Computed values

bare Mo(110) surface, reaction MoCl5 → MoCl4* + Cl* at a full inhibitor layer of (dimethylamino)dimethyl(3,3,3-trifluoropropyl)silane (bound by SiMe2(C2H4CF3)(NMe2) → SiC7H15NF3* + ½ H2; 2.0 per nm²), in-plane cell area 1.54 nm²
functional: optB88-vdW//r²SCAN+rVV10
remark: not checked against measurements; the top may be a constrained point on the way into the layer
transition-state energy (relative to the separated reactants): -0.98 eV

Cu2O(100) with 5.6 bridging OH per nm² (a model of copper's native oxide), carrying the product of O-H* + MoOF4 → O-MoOF3* + HF, H2 adsorbed, 1.43 nm² cell
functional: HSE06-D3(BJ)//r²SCAN+rVV10
remark: not checked against measurements; its electronic state is in doubt; the precursor's own reaction is doubtful
molecular adsorption energy (negative if bound): -0.11 eV

non-crystalline HfO2 with 6.7 surface OH groups per square nanometer, reaction HfCl4 → HfCl3* + Cl* at a full inhibitor layer of pinacolborane (bound by HBpin + H* → BC6H12O2* + H2; 3.3 per nm²), less one molecule per cell,, in-plane cell area 1.19 nm²
functional: r²SCAN+rVV10
remark: one patch of a glass that a learned potential made
Bader charge of the reacting O atom at the transition state: -1.37 e
Bader charge of the reacting Cl atom at the transition state: -0.73 e

non-crystalline SiO2 with 4.1 surface OH groups per square nanometer, H2 adsorbed on a full inhibitor layer of butyltrihydroxysilane (bound by Si(nBu)(OH)3 + H* → SiC4H11O2* + H2O; 2.8 per nm²), in-plane cell area 1.45 nm²
functional: transition-state theory on optB88-vdW//r²SCAN+rVV10
remark: r2SCAN+rVV10 missed its lab check on layers' densities and losses; one patch of a glass that a learned potential made; the slab has a lower form
Arrhenius activation energy of molecular desorption (250 °C): 0.03 eV
log10 of the rate constant of molecular desorption in s⁻¹ (150 °C): 12.1
log10 of the rate constant of molecular desorption in s⁻¹ (250 °C): 12.2
log10 of the rate constant of molecular desorption in s⁻¹ (350 °C): 12.3
log10 of the rate constant of molecular desorption in s⁻¹ (450 °C): 12.3